DFT results

rev-vdW-DF2 predicts that CH3CHC(O)CHC adsorbed on the Ru (0001) facet has a shortest bond from adsorbate C to surface Ru of 2.01 Å, a shortest bond from adsorbate O to surface Ru of 2.03 Å, a longest C-C bond length within the adsorbate of 1.51 Å and a C-O bond length within the adsorbate of 1.32 Å.